Calculated properties

| crystal | space group | system | functional | remark | surface energy per unit area [J/m^2] |
|---|---|---|---|---|---|
| ZnSeO₄ | I4̄ | (1 0 0) face | r²SCAN | - | 0.41 |
| Ta2C | P63mc | (0001) surface | PBEsol | - | 2.90 |
| OsIrSbTeSeS | P2₁ | (1 0 1) face | r²SCAN+rVV10 | may be polar | 1.51 |
| CuPt₂B | Cmcm | (0 1 0) face | r²SCAN | - | 1.68 |
| Sn₂HfO₆ | Pmma | (1 0 1) face | r²SCAN | - | 1.49 |
| PbCa₇O₈ | Fm3̄m | (2 1 1) face | r²SCAN | - | 1.53 |
| Zn2Sn2SbP3 | C2 | (110) surface | r²SCAN+rVV10 | may be polar | 0.84 |
| Cr₄Ge₂O₉Cl₂ | P321 | (0001) face | r²SCAN+U+rVV10 | - | 0.06 |
| CaMoO4 | I41/amd | (100) surface | r²SCAN | - | 0.40 |
| Cs3TiS3 | P-1 | (1-10) surface | r²SCAN | perhaps lowered by a distortion | 0.25 |
| Al₁₅Zn₁₆Ge₂As₁₅S₁₆ | R3m | (112̄0) face | r²SCAN | - | 0.65 |
| SrB₂C₂ | I4/mcm | (0 0 1) face | r²SCAN | may be polar | 1.74 |
| BeCN₂ | Cmc2₁ | (1 0 0) face | r²SCAN | - | 0.46 |
| SrCaAlTaO6 | R3 | (01-12) surface | r²SCAN | - | 1.40 |
| WTaRbO₆ | Pnma | (0 1 1) face, differently terminated | r²SCAN | perhaps lowered by a distortion | 0.49 |
| TiTa2 | P42/mnm | (100) surface | r²SCAN | - | 2.39 |